DFT results

an O vacancy with added F near the interface of Al2O3 on Ga-terminated GaAs(001), 0.1 Å into the amorphous Al2O3 from interface 1, the upper cation-terminated (001) face of GaAs against Al2O3 / HISS (remark: one site in one model; shallow levels aren't counted) / most stable defect charge state with the Fermi energy at the valence-band maximum of GaAs 1 e / stable defect charge state at EF = EC of GaAs -1 e